| crystal | case | method | remark | result |
|---|---|---|---|---|
| non-crystalline In–Ga–Zn oxide with [In]:[Ga]:[Zn] = 2:3:1 | O atom (bonded to 4 In; 2.98 Å from the defect) at an O vacancy (charge +2; the missing O was bonded to 1 In and 2 Ga; nearest metals Ga at 2.0 Å, In at 2.0 Å, Ga at 3.0 Å, Ga at 3.1 Å and Ga at 3.5 Å) | HSE06 on r2SCAN geometries | such values missed their lab check; a learned potential made the glass; the sign means little, as η is near 1 | quadrupole coupling C_Q of ¹⁷O 2.94 MHz |
| amorphous In-Ga-Zn oxide (In:Ga:Zn = 1:1:4) | O atom (bonded to 2 Ga and 1 Zn; 2.82 Å from the defect) at an O vacancy holding two H (charge 0; as two H on metals; the missing O was bonded to 1 In, 1 Ga and 2 Zn; nearest metals Ga at 1.8 Å, Zn at 2.1 Å, In at 2.4 Å, Zn at 2.6 Å and Ga at 3.3 Å) | LAK on r2SCAN geometries | such values missed their lab check; a learned potential made the glass | quadrupole coupling C_Q of ¹⁷O 3.86 MHz |
| melt-quenched amorphous InGaZnO<sub>4</sub> (quench rate 3 K/ps) | O atom (bonded to 3 In and 1 Ga; 3.73 Å from the defect) at interstitial H (charge -1; as a hydroxyl; nearest metals Ga at 2.4 Å, Zn at 2.4 Å, In at 2.5 Å, In at 2.8 Å and Ga at 3.3 Å) | r2SCAN | such values missed their lab check; a learned potential made the glass; it may ionize in a larger cell; metals trap two of the electrons, and in HSE06 such forms are almost never as stable as charge +1; includes a lasting rearrangement of the glass | quadrupole coupling C_Q of ¹⁷O -2.05 MHz; field-gradient asymmetry η 0.84 |
| non-crystalline In–Ga–Zn oxide with [In]:[Ga]:[Zn] = 5:1:6 | O atom (bonded to 4 Zn; 2.72 Å from the defect) at interstitial H (charge -1; as a hydroxyl; nearest metals Zn at 2.4 Å, In at 2.4 Å, Zn at 2.4 Å, In at 2.5 Å and Zn at 2.9 Å) | HSE06 on r2SCAN geometries | such values missed their lab check; a learned potential made the glass; the structure isn't a minimum in HSE06; it may ionize in a larger cell; metals trap two of the electrons, and in HSE06 such forms are almost never as stable as charge +1 | quadrupole coupling C_Q of ¹⁷O 2.32 MHz |
| amorphous In-Ga-O with In:Ga = 2:1 | O atom (bonded to 1 In and 2 Ga; 3.43 Å from the defect) at an O vacancy holding two H (charge +2; as one H on metal and a hydroxyl; the missing O was bonded to 2 In and 2 Ga; nearest metals Ga at 1.8 Å, Ga at 1.9 Å, In at 2.7 Å, In at 3.2 Å and Ga at 3.5 Å) | HSE06 on r2SCAN geometries | such values missed their lab check; a learned potential made the glass; includes a lasting rearrangement of the glass | quadrupole coupling C_Q of ¹⁷O 5.54 MHz |
| amorphous Ga-Zn oxide (Ga:Zn = 2:1) | O atom (bonded to 3 Ga; 3.35 Å from the defect) at an O vacancy (charge 0; the missing O was bonded to 2 Ga and 1 Zn; nearest metals Ga at 1.7 Å, Zn at 1.7 Å, Ga at 2.4 Å, Ga at 3.2 Å and Ga at 3.5 Å) | LAK on r2SCAN geometries | such values missed their lab check; a learned potential made the glass | quadrupole coupling C_Q of ¹⁷O 4.17 MHz |
| amorphous In-Zn-O with In:Zn = 1:2 | O atom (bonded to 3 Zn; to 1 In and 3 Zn without the defect; 3.39 Å from the defect) at an O vacancy with two H 4.3 Å away (charge 0; as two H on metals; the missing O was bonded to 4 In; the metals nearest to the vacant site are In at 2.2 Å, In at 2.7 Å, In at 2.7 Å, In at 2.9 Å and Zn at 3.0 Å) | HSE06 on r2SCAN geometries | such values missed their lab check; a learned potential made the glass; includes a lasting rearrangement of the glass | quadrupole coupling C_Q of ¹⁷O 4.77 MHz |
| amorphous In-Zn-O with In:Zn = 1:5 | O atom (bonded to 3 In and 1 Zn; to 2 In and 1 Zn without the defect; 2.93 Å from the defect) at interstitial H (charge -1; as a hydroxyl; nearest metals Zn at 2.4 Å, Zn at 2.4 Å, In at 2.6 Å, Zn at 2.7 Å and In at 2.9 Å) | r2SCAN | such values missed their lab check; a learned potential made the glass; it may ionize in a larger cell; metals trap two of the electrons, and in HSE06 such forms are almost never as stable as charge +1 | quadrupole coupling C_Q of ¹⁷O 2.89 MHz; field-gradient asymmetry η 0.36 |